| compound | space group | case | theory | result |
|---|---|---|---|---|
| GdCuO2 | No. 194 | temperature: 300 | Boltzmann equation in the hybrid HSE06 | mean width of the phonons, as a share of their frequency, at 300 K by the Boltzmann equation in HSE06 2.22 %; share of the lattice thermal conductivity that is tunnelling between modes at 300 K by the Boltzmann equation in HSE06 0.62 % |
| Sn4GePI | No. 43 | temperature: 300 | Boltzmann equation in the hybrid HSE06 | mean width of the phonons, as a share of their frequency, at 300 K by the Boltzmann equation in HSE06 9.19 % |
| TlCuF6 | No. 148 | temperature: 300 | Boltzmann equation in the hybrid HSE06 | mean width of the phonons, as a share of their frequency, at 300 K by the Boltzmann equation in HSE06 3.77 %; share of the lattice thermal conductivity that is tunnelling between modes at 300 K by the Boltzmann equation in HSE06 6.33 % |
| CuMgPt2O6 | No. 65 | temperature: 300 | Boltzmann equation in the hybrid HSE06 | mean width of the phonons, as a share of their frequency, at 300 K by the Boltzmann equation in HSE06 1.39 %; share of the lattice thermal conductivity that is tunnelling between modes at 300 K by the Boltzmann equation in HSE06 0.95 % |
| ZnMn2WN4 | No. 82 | temperature: 300 | Boltzmann equation in the hybrid HSE06 | mean width of the phonons, as a share of their frequency, at 300 K by the Boltzmann equation in HSE06 0.77 %; share of the lattice thermal conductivity that is tunnelling between modes at 300 K by the Boltzmann equation in HSE06 0.29 % |
| pyrochlore Lu2V2O7 | - | temperature: 300 | Boltzmann equation in the hybrid HSE06 | mean width of the phonons, as a share of their frequency, at 300 K by the Boltzmann equation in HSE06 17.58 % |
| MoOF3 | No. 44 | temperature: 300 | Boltzmann equation in the hybrid HSE06+D3 | mean width of the phonons, as a share of their frequency, at 300 K by the Boltzmann equation in HSE06 4.37 %; share of the lattice thermal conductivity that is tunnelling between modes at 300 K by the Boltzmann equation in HSE06 6.53 % |
| VBO4 | No. 82 | temperature: 300, grain: 20 | Boltzmann equation in the hybrid HSE06 | mean width of the phonons, as a share of their frequency, at 300 K by the Boltzmann equation in HSE06 14.17 % |
| VO | No. 59 | temperature: 300 | Boltzmann equation in the hybrid HSE06 | mean width of the phonons, as a share of their frequency, at 300 K by the Boltzmann equation in HSE06 0.61 %; share of the lattice thermal conductivity that is tunnelling between modes at 300 K by the Boltzmann equation in HSE06 0.20 % |
| Rb2PbGe | No. 5 | temperature: 300 | Boltzmann equation in the hybrid HSE06 | mean width of the phonons, as a share of their frequency, at 300 K by the Boltzmann equation in HSE06 12.29 % |
| Cs2CoTeO6 | No. 164 | temperature: 300 | Boltzmann equation in the hybrid HSE06 | mean width of the phonons, as a share of their frequency, at 300 K by the Boltzmann equation in HSE06 3.41 %; share of the lattice thermal conductivity that is tunnelling between modes at 300 K by the Boltzmann equation in HSE06 10.22 % |
| CuPtO2 | Pmna | temperature: 300 | Boltzmann equation in the hybrid HSE06 | mean width of the phonons, as a share of their frequency, at 300 K by the Boltzmann equation in HSE06 0.52 %; share of the lattice thermal conductivity that is tunnelling between modes at 300 K by the Boltzmann equation in HSE06 0.20 % |
| MgNiMnF6 | P42nm | temperature: 300 | Boltzmann equation in the hybrid HSE06 | mean width of the phonons, as a share of their frequency, at 300 K by the Boltzmann equation in HSE06 1.98 %; share of the lattice thermal conductivity that is tunnelling between modes at 300 K by the Boltzmann equation in HSE06 7.94 % |
| Cs4FeRuO6 | C2 | temperature: 300 | Boltzmann equation in the hybrid HSE06 | mean width of the phonons, as a share of their frequency, at 300 K by the Boltzmann equation in HSE06 7.56 %; share of the lattice thermal conductivity that is tunnelling between modes at 300 K by the Boltzmann equation in HSE06 42.38 % |
| TlAgS | No. 61 | temperature: 300 | Boltzmann equation in the hybrid HSE06 | mean width of the phonons, as a share of their frequency, at 300 K by the Boltzmann equation in HSE06 12.90 % |
| WBO3 | R-3c | temperature: 300 | Boltzmann equation in the hybrid HSE06 | mean width of the phonons, as a share of their frequency, at 300 K by the Boltzmann equation in HSE06 0.70 %; share of the lattice thermal conductivity that is tunnelling between modes at 300 K by the Boltzmann equation in HSE06 1.00 % |